DFT results

crystal	symmetry	functional	band gap Eg including spin-orbit coupling (r2SCAN) [eV]
LiTaIrAl	F-43m	r2SCAN+SOC	0.59
Cu2TeCl2	P-1	r2SCAN+SOC	0.11
Cl3F	Cmc2_1	r2SCAN+SOC	2.55
AgBi5S8	F-43m	r2SCAN+SOC	1.21
AgRhF4	C2/c	r2SCAN+SOC	1.60
NaMg2RuH7	P6_3/mmc	r2SCAN+SOC	3.44
TlAgSr2Br6	R3	r2SCAN+SOC	3.47
Li2AlBS4	I-4	r2SCAN+SOC	3.49
CH10BN3	I4_1/amd	r2SCAN+SOC	5.78
HgGeWO6	P312	r2SCAN+SOC	1.98
NaTl2InCl4	P2/m	r2SCAN+SOC	1.45
Mg6NiO8	Fm-3m	r2SCAN+SOC	2.04
Sr2BiGaO6	I4/m	r2SCAN+SOC	1.02
Na2MgCl4	Pbam	r2SCAN+SOC	5.79
Cu2CdO4	I4_1/amd	r2SCAN+SOC	0.80
C23H27BrO4	P1	r2SCAN+SOC	2.89
CsZnAcF6	Imma	r2SCAN+SOC	5.44
Ca2MgTeO6	P2_1/c	r2SCAN+SOC	4.12
TlAgSO4	P6_3	r2SCAN+SOC	3.35
BaNb2O3(AsO4)2	R-3m	r2SCAN+SOC	2.56
CsLiSO4	P2_1/c	r2SCAN+SOC	6.19
LaNiI	P-3m1	r2SCAN+SOC	0.17
Sc2WH6	Fm-3m	r2SCAN+SOC	1.02
Rb4GeBr6	R-3c	r2SCAN+SOC	3.82